When the aqueous-phase attack of the OH⁻ ion that cleaves the Si–N bond of Si(NH<sub>2</sub>)<sub>2</sub>(OH)-NHSiH<sub>3</sub> (a cluster representing silicon nitride) (no further explicit waters, etchant at 1 mol/L, associative path) is calculated with ωB97M-V/SMD//B3LYP-D4 (remark: this method missed its lab check; the change with temperature is unreliable; with so few waters the separated reactants lie too high, so the etchant seems too reactive; ωB97M-V's Si-N barriers are far below those from measured etch rates), the Gibbs energy barrier at 80 °C (largest rise from the reactants or any minimum reached first) is 71.3 kJ/mol and the log10 of the Eyring rate per bond in s⁻¹ (80 °C, 1 mol/L of etchant) is 2.3.
When a freestanding (111)-oriented Hf<sub>0.5</sub>Zr<sub>0.5</sub>O<sub>2</sub> thin film 5 cation layers thick, cut from the ferroelectric orthorhombic Pca2_1 phase (polarization along the c axis, alternating Hf/Zr layers, coverage of 1 HF per 45 Å² on each surface) is calculated with r²SCAN+rVV10 (remark: not checked against measurements), the mean bond length of O bound to 4 cations (at the polarization's positive face) is 2.17 Å, the mean Bader charge of O bound to 4 cations (at the polarization's positive face) is -1.35 e, the mean bond length of OH bound to 2 cations (at the polarization's positive face) is 2.19 Å and the mean Bader charge of OH bound to 2 cations (at the polarization's positive face) is -0.69 e.
We ran rev-vdW-DF2//r²SCAN+rVV10 on the reaction O-H* + Hf(NEtMe)4 → O-Hf(NEtMe)3* + HNEtMe (Hf(NEtMe)4 = tetrakis(ethylmethylamido)hafnium) on Co native oxide surface model: wurtzite CoO(0001), 5.7 OH/nm², all bridging (1.40 nm² of surface per supercell) (remark: not checked against measurements; this method nearly closes the oxide's gap) and found that its reaction energy (from the separated reactants to the adsorbed products) is -2.67 eV, its reaction energy (from the separated reactants to the separated products) is -2.12 eV and its desorption energy of the gaseous product is 0.55 eV.
We ran r²SCAN-D4//ωB97X-D3(BJ) on the gas-phase dissociative electron attachment e⁻ + GaCl2Br → GaClBr⁻ + Cl (remark: not checked against measurements) and found that its thermochemical threshold energy at 0 K is 1.06 eV.
We ran r2SCAN on the midway position of the rigid shift by 1/6[11-2] across (111) in a random face-centred cubic Cu<sub>0.833</sub>Ni<sub>0.167</sub> alloy (segregation not included) (remark: not checked against measurements) and found that its generalized stacking fault energy is 211 mJ/m².
When the gas-phase reaction Al(C2H5)I2 → AlHI2 + C2H4 is calculated with transition-state theory on ωB97M(2)//PBE0-D3(BJ) with Lindemann falloff (remark: the same calculation in ωB97M-V missed its lab check on main-group rates), the log10 of the rate constant in s⁻¹ (300 °C, in 100 Pa of N2) is -1.5.
When the reaction Si-O + HF → Si-F + H-O of one molecule with one Si-O bond in BPSG (Si<sub>28</sub>B<sub>6</sub>P<sub>4</sub>O<sub>75</sub> model, Si:B:P = 14:3:2) (attack at the Si of one SiO4 unit, 1.62 Å bond taken as typical, leaving O shared by 2 Si with a bridging angle of 143°) is calculated with PBE0-D3(BJ) on r²SCAN+rVV10 geometries (remark: not checked against measurements; the glass is a bond-switching model), the energy of the molecule beside the bond before it reacts (relative to the free gas and the empty glass) is -0.17 eV.
We ran DD-PBE0 on HSE06 geometries on Y on Hf's site in monoclinic HfO2 (space group P21/c) (charge 0, spin 1/2, about C1 symmetry, nucleus: O with 3 Hf at 2.04 to 2.16 Å, 2.74 Å from the atom with the most spin) (remark: a lower, rearranged state exists) and found that its isotropic ¹⁷O hyperfine coupling a is -10.5 MHz, its axial ¹⁷O hyperfine coupling b (A∥ = a + 2b) is -11.6 MHz, its quadrupole coupling eQVzz/h of ¹⁷O is -1.42 MHz and its net spin on the atom (in its Voronoi cell) is 0.067 electrons.